gas-phase reaction SiH2Cl2 → SiH2Cl + Cl
functional: a collision-limit estimate on ωB97M-V//PBE0-D3(BJ) with Lindemann falloff
remark: not checked against measurements
log10 of an upper bound on the rate constant in s⁻¹ at 300 °C, in 100 Pa of N$_2$: -27.2

gas-phase reaction SiBr2Cl2 → SiBr2Cl + Cl
functional: a collision-limit estimate on ωB97M(2)//PBE0-D3(BJ) with Lindemann falloff
remark: not checked against measurements
log10 of an upper bound on the rate constant in s⁻¹ at 300 °C, in 100 Pa of N$_2$: -23.8

gas-phase reaction Al(N(CH3)2)2(CH3) → Al(N(CH3)2)(CH3) + N(CH3)2
functional: a collision-limit estimate on PBE0-D3(BJ) with Lindemann falloff
remark: not checked against measurements
log10 of an upper bound on the rate constant in s⁻¹ at 300 °C, in 100 Pa of N$_2$: -13.2

gas-phase reaction CH2CCHC(CH2)OH → CH2CCHC(CH2)O + H
functional: a collision-limit estimate on CCSD(T)//PBE0-D3(BJ) with Lindemann falloff
remark: not checked against measurements
log10 of an upper bound on the rate constant in s⁻¹ at 300 °C, in 100 Pa of N$_2$: -15.4